## theta-Al2O3 (C2/m), vacancy of Al next to a vacancy of O, charge -2, spin 1/2, on the Al site with 4 O at a mean 1.77 Å and the O site with 3 Al at a mean 1.83 Å, about Cs symmetry, nucleus: Al with 4 O at 1.75 to 1.81 Å, 3.29 Å from the atom with the most spin
PBEsol on HSE06 geometries results
remark: the isotropic part lacks core polarization
²⁷Al Fermi contact coupling A_iso: 31.2 MHz
axial hyperfine coupling constant b of ²⁷Al with A∥ = a + 2b: 1.41 MHz